compound  space group  case  method  result  experimental value
ThUN2  I41/amd  -  DFT (r2SCAN)  calculated density 12.77 g/cm³; ΔE vs. competing phases 42 meV atom⁻¹; E_coh per atom 6.83 eV per atom; DOS at the Fermi level 0.56 per eV per atom  -
Ba₂Ag₂NiO₂Se₂  No. 139  -  DFT (r2SCAN)  calculated density 6.88 g/cm³; ΔE vs. competing phases 62 meV atom⁻¹; E_coh per atom 4.26 eV per atom  -
Ba2SnCl6  P31m  -  r2SCAN+rVV10  calculated density 4.07 g/cm³; ΔE vs. competing phases 9 meV atom⁻¹; E_coh per atom 4.17 eV per atom  -
K₄Au₃F₁₃  No. 83  -  DFT (r2SCAN)  calculated density 4.91 g/cm³; E_coh per atom 3.20 eV per atom  -
Li₆VCl₈  No. 225  -  DFT-PBE  calculated density 2.27 g/cm³; ΔE vs. competing phases 23 meV atom⁻¹; E_coh per atom 3.49 eV per atom  density 2.28 g/cm³ (powder)
Na₄HgCd₂Ga  No. 115  without spin polarization  DFT (r2SCAN)  calculated density 5.38 g/cm³; E_coh per atom 1.36 eV per atom; DOS at the Fermi level 0.34 per eV per atom  -
Zr₃SnH  No. 221  -  DFT (r2SCAN)  calculated density 7.26 g/cm³; ΔE vs. competing phases 34 meV atom⁻¹; E_coh per atom 5.03 eV per atom; DOS at the Fermi level 1.17 per eV per atom  -
CsRbO  No. 62  -  DFT (r2SCAN)  calculated density 4.96 g/cm³; ΔE vs. competing phases 37 meV atom⁻¹; E_coh per atom 2.47 eV per atom  -